Compound  Symmetry  Functional  Remark  Highest zone-center phonon [cm-1]
tantalum pentoxide (Ta$_2$O$_5$)  Pmmn  PBEsol  without LO-TO splitting  991